We ran ωB97M-V//ωB97X-D3(BJ) on the gas-phase dissociation HfCl4(NHMe2) → HfCl3(NHMe2) + Cl (remark: not checked against measurements) and found that its bond dissociation energy (BDE) at 0 K is 5.13 eV.

We ran r²SCAN+rVV10 on a Mo atom (in MoO2; bonded to 2 O, and to 3 O of the surface) of the adsorbed product of the step MoO2Cl* → MoO2* + Cl* (earlier: MoO2Cl2 dissociates at its bond to Cl) on bare wurtzite ZnO(10-10) (coverage 0.75 per nm²) (remark: the product may have lower forms) and found that its d(Mo–O) is 1.78 Å, its shortest adsorbate–surface Mo–O distance is 1.68 Å, its longest adsorbate–surface Mo–O bond is 2.21 Å and its height above the topmost non-hydrogen atom of the adsorbate-free surface is 1.4 Å.

We ran r²SCAN on a Na interstitial defect in zircon (ZrSiO4) (in the lowest form on its migration path) (remark: not checked against measurements) and found that its relaxation volume of the defect with charge +1, electron chemical potential at the VBM is 8.2 Å³ and its relaxation volume for q = +1, EF at the CBM is 12.6 Å³.

We ran transition-state theory on optB88-vdW//r²SCAN+rVV10 on the reaction O-H* + MoOCl4 → O-MoOCl3* + HCl on amorphous Ta2O5 with 4.7 OH/nm² (1.27 nm² cell, gas at 10 Pa) (remark: not checked against measurements; one patch of a glass that a learned potential made; other bonds change too; the slab has a lower form) and found that its Arrhenius activation energy for product desorption into the gas phase at 250 °C is 0.43 eV and its 250 °C desorption rate constant of the gaseous product, as log10(k/s⁻¹) is 10.9.

When V_O-mediated F_O diffusion in monoclinic hafnium oxide (P21/c) (path: the lowest for long-range travel within one plane, charge +3) is calculated with r²SCAN (remark: the pair may not be bound; a rival form or path lies close; not checked against measurements), the lowest principal component of the activation elastic dipole tensor, transition state minus the orientation average of the ground state (positive if the crystal expands) is -8.7 eV, the ΔP2 (ΔP1 ≤ ΔP2 ≤ ΔP3), principal values of the saddle-point elastic dipole minus the orientation-averaged ground-state dipole, positive = expansive is -1.8 eV and the max. principal value of the migration dipole tensor, transition state minus orientational average of the ground state (> 0 for expansion) is 1.9 eV.

We ran RPBE//rev-vdW-DF2 on the reaction Cu(hfac)(vtms)* → Cu(hfac)* + vtms* on Al-terminated θ-CuAl2(001) precovered with 15.9 Al per nm² (1.83 nm² cell, hfac: hexafluoroacetylacetonate, vtms: vinyltrimethylsilane, SiC5H12) (remark: the surface itself rearranges; only an estimate, as no saddle converged; further bonds break past the saddle) and found that its apparent activation barrier, referenced to the gas-phase reactant is -0.35 eV.

When an adlayer of atomic Br on Hf/N-terminated HfN(100) (1.03 nm² cell) is calculated with harmonic free energies on optB88-vdW//rev-vdW-DF2 (remark: not checked against measurements; rough, and ignores reactions), the thermodynamic equilibrium coverage (T = 200 °C, p = 10 Pa Br2) is 8.8 per nm², the thermodynamic equilibrium coverage (T = 300 °C, p = 10 Pa Br2) is 8.8 per nm² and the thermodynamic equilibrium coverage (T = 400 °C, p = 10 Pa Br2) is 8.8 per nm².

We ran HSE06 on substitutional F in diamond (carbon) (charge -1, spin 1, about C3v symmetry, nucleus: C with 4 C at 1.48 to 1.56 Å, 1.48 Å from the atom with the most spin, mean of 6 alike) and found that its ¹³C hyperfine A-tensor eigenvalue closest to zero is -9.47 MHz, its ¹³C hyperfine principal value A2 (intermediate in magnitude) is -11.1 MHz, its largest-magnitude principal value of the ¹³C hyperfine tensor is -11.6 MHz and its part of the ¹³C hyperfine constant a_iso due to core-electron spin polarization is 1.19 MHz.

We ran HSE06 on r²SCAN geometries on a Ga atom (bonded to 4 O; 3.59 Å from the defect) at an O vacancy holding two H (charge 0; as two H on metals; the missing O was bonded to 3 Ga; nearest metals Ga at 2.0 Å, Ga at 2.0 Å, Ga at 2.5 Å, Ga at 3.2 Å and Ga at 3.6 Å) in non-crystalline In-Ga oxide of metal composition In:Ga = 1:5 (remark: such values missed their lab check; a learned potential made the glass) and found that its ⁷¹Ga C_Q is 23.4 MHz.

We ran harmonic transition-state theory on optB88-vdW//rev-vdW-DF2 on the CCHCH2CCCHCHC* fragmentation step giving CCHCH2CC* + CHCHC* on an Ru(0001) slab (remark: the same calculation in rev-vdW-DF2 missed its lab check on barriers) and found that its log10(kf/s⁻¹) at 200 °C is 1.0, its log10(kf/s⁻¹) at 300 °C is 3.2, its log10(kf/s⁻¹) at 400 °C is 4.7 and its base-10 logarithm of the per-site reverse rate constant in s⁻¹ at 300 °C and unit coverages is 3.8.

We ran CCSD(T)//ωB97X-D3(BJ) on gaseous GaH2(PH3) (name: dihydrido(phosphine)gallium) (remark: not checked against measurements) and found that its ionization energy without geometry relaxation is 6.71 eV, its adiabatic IP is 5.92 eV, its E(neutral) − E(anion) with both at the neutral equilibrium geometry is 0.51 eV, its adiabatic electron affinity (AEA) is 0.99 eV and its anion vertical electron detachment energy (VEDE) is 1.36 eV.

We ran RPBE on r²SCAN+rVV10 geometries on Ga adatom on free-standing 1H-WS2 monolayer with a W monovacancy (remark: the same calculation in r2SCAN+rVV10 missed its lab check) and found that its E_bind at the most favourable binding site, free-atom reference, positive when bound is 3.83 eV and its energy of the lowest-energy site referenced to the adatom on the pristine sheet is -3.53 eV.

We ran DD-PBE0 on HSE06 geometries on a defect pair of P incorporated on the Si sublattice and C incorporated on the O sublattice in quartz (silica) (P3221) (charge +1, spin 1, about C1 symmetry, nucleus: P with 3 O at 1.53 Å and 1 C at 1.71 Å, part of the defect, 1.71 Å from the atom with the most spin) and found that its site spin magnetisation (Voronoi-cell integration) is 0.061 electrons.

When gaseous InPhCl2 (name: dichloro(phenyl)indium) is calculated with ωB97M-V without VV10//ωB97X-D3(BJ) (remark: not checked against measurements), the orientationally averaged static electronic polarizability is 20.0 Å³.

When the reaction P-O + NH3 → P-NH2 + H-O of one molecule with one P-O bond in Si28B6P4O75 glass (a borophosphosilicate with Si, B and P in the atomic proportions 14:3:2) (at one 1.58 Å bond picked as typical, with the attacked P bonded to 4 O, and the leaving O to 1 B and 1 P at an angle of 140° to the bond) is calculated with r²SCAN+rVV10 (remark: the glass is a bond-switching model; other bonds change too; rough, as the saddle's unstable mode wasn't resolved), the ZPE correction to the barrier measured from the separated reactants (free gas and empty glass) is 0.13 eV.

When Sb on N's site in β-Si3N4 (P63/m) (in its lowest form at each charge) is calculated with DD-r²SCAN (remark: not checked against measurements), the trap level Et − Ev (0/2-) is 5.41 eV, the d(ET − EV)/dp, 0/-2 level is -3 meV/GPa and the pressure derivative of the (0/-2) level depth below the conduction-band minimum is 17 meV/GPa.

When the etch step (*NH)2(*O)Si(OH) + HF(g) + NH3(g) → (*NH)(*O)SiF(OH) + *NH2 + NH3(g) (HF breaking the Si-N back bond, with NH3 as the proton's relay) on amorphous Si2N2O surface bearing 1.7 NH2 groups, 3.4 OH groups and 3.4 NH groups per square nanometer (at the Si that starts bonded to O at 1.62, O at 1.66, N at 1.70 and N at 1.73 Å, whose 1.73 Å bond breaks, 1.18 nm² cell) is calculated with r²SCAN+rVV10 (remark: its edge-sharing tetrahedra may be unusually reactive; one patch of a glass that a learned potential made; one site of one small amorphous model; the surface is metastable, as it has a lower form), the highest occupied orbital energy ε_HOMO of the slab relative to E_vac (post-step, any volatile product removed) is -5.53 eV, the slab LUMO energy vs. vacuum after reaction, with any gas-phase product removed is -1.14 eV and the dipole moment change Δμz per cell (z pointing out of the surface, after minus before the step, any volatile product removed) is 0.04 e Å.

When the gas-phase dissociative ionization e⁻ + C2F5Cl → CF2Cl⁺ + CF3 + 2 e⁻ (parent molecule: chloropentafluoroethane) is calculated with CCSD(T)//ωB97X-D3(BJ), the 0 K thermochemical limit for the reaction is 12.52 eV.

We ran ωB97M-V//ωB97X-D3(BJ) on gaseous SnCl2(OH2) (name: aquadichlorotin) and found that its cation energy change on optimisation from the neutral molecule's geometry is -0.60 eV and its energy change of the anion on relaxation from the neutral geometry (anion consists of weakly bound fragments) is -1.09 eV.

When the gas-phase reaction BF3(OH2) → BF3 + H2O is calculated with a collision-limit estimate on CCSD(T)//PBE0-D3(BJ) (remark: not checked against measurements; at the collision or kT/h limit), the upper limit of log10 k∞ (k∞ in s⁻¹) at 200 °C is 13.0.

We ran DD-RSH-CAM on P incorporated on the F sublattice in sellaite (magnesium fluoride) (remark: the host's gap may be too wide) and found that its trap level Et − Ev (4+/3+) is 6.45 eV, its trap depth Ec − Et (4+/3+) is 7.75 eV, its trap level Et − Ev (3+/2+) is 6.73 eV, its trap depth Ec − Et (3+/2+) is 7.47 eV, its trap level Et − Ev (0/-) is 9.99 eV and its trap depth Ec − Et (0/-) is 4.22 eV.

We ran r²SCAN+rVV10 on the reaction Ta(NtBu)(NMe2)3 → Ta(NtBu)(NMe2)2* + NMe2* (Ta(NtBu)(NMe2)3 = (tert-butylimido)tris(dimethylamido)tantalum) at a full inhibitor layer of butanethiol (bound by BuSH → C4H9* + S* + ½ H2; 2.7 per nm²) on bare W(110) (1.48 nm² cell) (remark: the inhibitors move aside, over an unknown barrier) and found that its Bader charge on the reacting W atom in the transition state is 0.48 e, its Bader charge on the reacting Ta atom in the transition state is 2.39 e and its Bader charge on the reacting N atom in the transition state is -1.18 e.

We ran LAK on r²SCAN geometries on a Zn atom (bonded to 4 O; 3.83 Å from the defect) at an O vacancy holding one H (charge +1; as H on metal; the missing O was bonded to 1 Ga and 2 Zn; nearest metals Ga at 1.7 Å, Zn at 1.9 Å, Zn at 2.9 Å, Ga at 3.4 Å and Zn at 3.4 Å) in amorphous 1:1:4 indium-gallium-zinc oxide (remark: such values missed their lab check; a learned potential made the glass) and found that its electric quadrupole interaction constant C_Q(⁶⁷Zn) is 18.8 MHz.

We ran r²SCAN+rVV10 on RuO4 adsorbed on a full inhibitor layer of butylamine (bound by BuNH2 → C4H10N* + ½ H2; 6.1 per nm²), less one molecule per cell, on Cu(111) (clean surface) (1.48 nm² cell) and found that its nearest-neighbor distance from the molecule's O to surface Cu is 1.93 Å, its z(Ru, precursor) − z(top heavy atom, undisturbed layer) is -4.0 Å and its net QTAIM (Bader) charge of the adsorbed species is -1.86 e.

We ran LAK on r²SCAN geometries on a Ga atom (bonded to 4 O; 3.01 Å from the defect) at an O vacancy holding one H (charge -1; as H on metal; the missing O was bonded to 4 In; nearest metals In at 1.9 Å, In at 2.0 Å, In at 2.5 Å, In at 2.7 Å and Ga at 3.6 Å) in amorphous InGaZnO4 of low density (5.53 g/cm³) (remark: such values missed their lab check; a learned potential made the glass; metals trap two of the electrons, and in HSE06 such forms are almost never as stable as charge +1; includes a lasting rearrangement of the glass) and found that its ⁷¹Ga C_Q is 11.6 MHz.

When P on Y's site in YAG (Y3Al5O12) (Ia-3d) is calculated with DD-RSH-CAM, the nearest-neighbour P–O distance, charge state +2 is 1.51 Å, the magnitude of the P displacement from its lattice site for defect charge +2 is 1.11 Å, the nearest-neighbour P–O distance, charge state 0 is 1.64 Å and the magnitude of the P displacement from its lattice site for defect charge 0 is 0.88 Å.

When the gas-phase dissociative ionization e⁻ + AlMe3 → AlMe2 + CH3⁺ + 2 e⁻ is calculated with CCSD(T)//ωB97X-D3(BJ) (remark: not checked against measurements), the 0 K thermochemical limit for the reaction is 13.35 eV.

We ran ωB97M-V//PBE0-D3(BJ) on the gas-phase reaction CH3CHCHN(CH3)CH3 → CH3N(CH3)CHCHCH2 + H (remark: not checked against measurements) and found that its ΔH_rxn at 298 K is 351.4 kJ mol⁻¹.

When 4-atom Ta nucleus on an Al(111) substrate (lowest flat-lying form) is calculated with r²SCAN+rVV10, the closest Ta···Ta contact within the cluster is 2.54 Å, the shortest distance to a surface Al atom is 2.56 Å, the sum of the Hirshfeld spin moments of the cluster atoms is 0.0 μ_B and the adhesion energy of the cluster to the support, without cluster relaxation energy (positive = attractive) is 10.98 eV.

When WCl5 adsorbed on 4H-SiC(0001), with one OH on each top Si atom (coverage 1.02 per nm², intact) is calculated with r²SCAN+rVV10 (remark: an idealized termination), the slab deformation energy is 0.01 eV, the deformation energy of the adsorbate is 0.00 eV, the interaction term of the adsorption energy, with adsorbate and surface in their deformed geometries is -0.47 eV, the nonlocal dispersion component of E_ads is -0.34 eV, the zero-point energy change upon adsorption (ΔZPE) is 0.01 eV and the highest harmonic wavenumber of the adsorbate is 420 cm^-1.

We ran RPBE on r²SCAN geometries on aluminum in place of an tungsten atom in amorphous W2N (mean over sites) (remark: not checked against measurements; a learned potential made the glass; some hops don't start from their lowest state; sites were chosen for an easy hop of the host's atom) and found that its binding energy to a neighboring W vacancy (positive = attractive) is 0.01 eV.

We ran HSE06 on Ru incorporated on the Al sublattice in sapphire (alumina) (net spin 2 μB at charge -3 and 1 μB at charge -4, in a metastable form at charge -3) (remark: one charge is never the lowest (negative U); an unsure charge correction) and found that its trap level Et − Ev (3-/4-) is 7.82 eV and its trap depth Ec − Et (3-/4-) is 0.29 eV.